Calculated properties

- monoclinic HfO₂ (space group P2₁/c), V_O, at the O site with 3 Hf neighbors (average distance 2.08 Å), spin moment 0 μB in the +2 charge state and 1 μB in the +1 charge state: DFT-HSE06 ΔQ (+2/+1) 3.67 amu^½ Å, largest atomic displacement between the +2 and +1 charge states 0.22 Å
- 4H-SiC, Mn_Si, at a hexagonal (h) Si lattice site, total spin moment 2 μB in the +1 charge state and 3 μB in the 0 charge state: DFT-r2SCAN ΔQ (+1/0) 0.73 amu^½ Å, largest atomic displacement between the +1 and 0 charge states 0.10 Å
- β-Si₃N₄ (space group P6₃/m), Nᵢ, total spin moment of 0 μB in the +1 charge state and 1 μB in the 0 charge state: DFT-HSE06 ΔQ (+1/0) 1.15 amu^½ Å, largest atomic displacement between the +1 and 0 charge states 0.12 Å
- ZnGaInO₄ (space group P2/m), V_O, cation-ordered model, O sublattice site surrounded by 1 Ga + 3 In at 2.15 Å on average, spin moment 0 μB at charge +2 and 1 μB at charge +1, higher-energy local minimum at charge +1: DFT-r2SCAN (remark: one charge is never the lowest (negative U); one charge would lose its carrier to a band) ΔQ (+2/+1) 3.28 amu^½ Å, largest atomic displacement between the +2 and +1 charge states 0.16 Å
- GaN, Irᵢ, N↑ − N↓ equivalent to 0 μB at q = +3 and 1 μB at q = +2, higher-lying local minimum at q = +2: HISS (remark: one charge is never the lowest (negative U)) ΔQ (+3/+2) 2.95 amu^½ Å, largest atomic displacement between the +3 and +2 charge states 0.24 Å
- Si, (Niᵢ–S_Si) defect complex, N↑ − N↓ equivalent to 0 μB at q = 0 and 1 μB at q = -1, higher-lying local minimum at q = 0: DD-r2SCAN (remark: it has rearranged away from the named sites) ΔQ (0/-1) 1.35 amu^½ Å, largest atomic displacement between the 0 and -1 charge states 0.09 Å
- low quartz (SiO₂), (Oᵢ–Hᵢ) defect complex, N↑ − N↓ equivalent to 0 μB at q = +1 and 1 μB at q = 0, higher-lying local minimum at q = 0: HISS ΔQ (+1/0) 4.62 amu^½ Å, largest atomic displacement between the +1 and 0 charge states 0.69 Å
- baddeleyite (ZrO₂), V_O, at the O site with 3 Zr neighbors (average distance 2.09 Å), spin moment 0 μB in the +2 charge state and 1 μB in the +1 charge state: DD-r2SCAN ΔQ (+2/+1) 2.62 amu^½ Å, largest atomic displacement between the +2 and +1 charge states 0.20 Å